Computed values

Compound & System & Method & Remark & Minimum I(molecule)–Hf(surface) distance [Å] & Height of the precursor Hf atom above the topmost heavy atom of the undisturbed layer [Å] & net Bader charge of the adsorbed molecule [e] \\
\hline
amorphous HfO2 with 6.7 OH per 100 Å² of surface & HfI4 adsorbed on a full inhibitor layer of ethanol (bound by EtOH + OH* → C2H5O* + H2O; 5.9 per nm²), less one molecule per cell,, 1.19 nm² cell & r²SCAN+rVV10 & one patch of a glass that a learned potential made & 4.04 & 0.0 & 0.06 \\